First-principles data

r2SCAN+rVV10 with HSE06 band edges run on SiO₂(100) [I4̄2d] grown on MgS(100) finished: valence band offset (SiO₂ relative to MgS) = -3.06 eV, conduction band offset (SiO₂ relative to MgS) = 0.930 eV
r2SCAN+rVV10 run on PrMg₂(110) deposited on cubic CdSe(110) finished: minimum interfacial distance = 2.76 angstrom, dipole-induced potential shift at the interface = -1.25 eV
r2SCAN+rVV10 run on RbLaSe₂(0001) deposited on Cu₃PSe₄(010) finished: work of separation = 0.250 J/m^2, minimum interfacial distance = 3.39 angstrom, dipole-induced potential shift at the interface = -2.16 eV
r2SCAN+rVV10 run on Rb₂HgO₂(001) deposited on TlInSe₂(211) finished: work of separation = 0.448 J/m^2, minimum interfacial distance = 2.08 angstrom, dipole-induced potential shift at the interface = -2.27 eV
r2SCAN+rVV10 with HSE06 band edges run on LaP(100) grown on InP(110), lattice match 2 finished: valence band offset (LaP relative to InP) = 1.08 eV, conduction band offset (LaP relative to InP) = -0.226 eV
HSE06 with spin–orbit coupling run on junction between AlₓGa₁₋ₓAs (x = 0.4375) and MgS₁₋ₓSeₓ (x = 0.4375), strained to Al₀.₃₇₅Ga₀.₆₂₅As (110) (remark: this method failed a lab check: barrier for electrons) finished: conduction band offset (MgS₀.₅₆₂₅Se₀.₄₃₇₅ relative to Al₀.₄₃₇₅Ga₀.₅₆₂₅As) = -0.0765 eV
r2SCAN+rVV10 with HSE06 band edges run on Ni(001)/LaInO₃(100) (orthorhombic perovskite type) finished: barrier height ΦBn = 1.42 eV
r2SCAN+rVV10 with HSE06 band edges run on MoTeS/HfS₂ vdW heterojunction finished: conduction band offset (MoTeS relative to HfS₂) = 0.112 eV
r2SCAN+rVV10 run on PbTe(100) deposited on cubic PbTiO₃(100) finished: work of separation = 0.516 J/m^2, minimum interfacial distance = 2.72 angstrom, dipole-induced potential shift at the interface = 0.340 eV
r2SCAN run on CaMoN₃ (C2/m) finished: calculated electronic band gap = 1.17 eV
r2SCAN+rVV10 run on TmNiSb(110) deposited on CaF₂(110) finished: work of separation = 0.832 J/m^2, minimum interfacial distance = 2.20 angstrom, dipole-induced potential shift at the interface = 2.68 eV
r2SCAN+rVV10 with HSE06 band edges run on P63/mmc Cr2AlC(0001) on P2/c LuTaO4(010) (remark: this method failed a lab check: a barrier's change between two metals on one substrate) finished: barrier height ΦBn = 1.25 eV, barrier height ΦBp = 4.46 eV
r2SCAN+rVV10 with HSE06 band edges run on P2/c InTaO4(010) on R-3c Al2O3(01-12) finished: valence band offset (InTaO₄ relative to Al₂O₃) = -0.358 eV, conduction band offset (InTaO₄ relative to Al₂O₃) = -3.20 eV
r2SCAN+rVV10 with HSE06 band edges run on Pnma CaSnO3(010) on P4/nmm BiOCl(001) finished: valence band offset (CaSnO₃ relative to BiOCl) = 1.52 eV, conduction band offset (CaSnO₃ relative to BiOCl) = 2.37 eV
r2SCAN+rVV10 with HSE06 band edges run on Cmcm InBr(010) on Fm-3m SnTe(100) finished: valence band offset (InBr relative to SnTe) = -0.661 eV, conduction band offset (InBr relative to SnTe) = 0.390 eV
r2SCAN+rVV10 run on Sr₂Sn(100) deposited on trigonal SiO₂(101̄0) finished: minimum interfacial distance = 2.32 angstrom
r2SCAN+rVV10 run on Fm-3m Li2S(110) on F-43m GaN(110) finished: work of separation = 0.924 J/m^2, minimum interfacial distance = 2.02 angstrom, dipole-induced potential shift at the interface = -0.676 eV
r2SCAN+rVV10 run on RuAl(100) deposited on Ba₂PCl(101̄4) (remark: this method failed a lab check: work of separation) finished: work of separation = 2.30 J/m^2
r2SCAN with HSE06 band edges run on MoPt on amorphous Al2O3 (remark: a learned potential made the glass; doubtful) finished: barrier height ΦBp = 3.72 eV
r2SCAN run on a-La₀.₆Hf₀.₄O₁.₇/GaN interface (remark: a learned potential made the glass) finished: density of the dielectric = 7.21 g/cc, electronic dielectric constant of the gate insulator = 4.13
r2SCAN+rVV10 with HSE06 band edges run on CdP₂(100) grown on AlSb(110) finished: valence band offset (CdP₂ relative to AlSb) = -0.334 eV, conduction band offset (CdP₂ relative to AlSb) = 0.229 eV
r2SCAN+rVV10 with HSE06 band edges run on Fm-3m Au(100) on C2/c Li3TaO4(001), fit 2 (remark: this method failed a lab check: a barrier's change between two metals on one substrate) finished: barrier height ΦBn = 2.50 eV, barrier height ΦBp = 3.66 eV
r2SCAN+rVV10 run on PbBr₂(001) deposited on InP(111)A, lattice match 2 finished: work of separation = 0.481 J/m^2, minimum interfacial distance = 2.78 angstrom, dipole-induced potential shift at the interface = 0.242 eV
HSE06 with spin–orbit coupling run on GaAs/In0.25Ga0.75As0.25P0.75 on GaAs(001) finished: conduction band offset (In₀.₂₅Ga₀.₇₅As₀.₂₅P₀.₇₅ relative to GaAs) = 0.183 eV, valence band offset (GaAs relative to In₀.₂₅Ga₀.₇₅As₀.₂₅P₀.₇₅) = 0.270 eV, calculated Eg(GaAs) = 1.30 eV, calculated Eg(In₀.₂₅Ga₀.₇₅As₀.₂₅P₀.₇₅) = 1.76 eV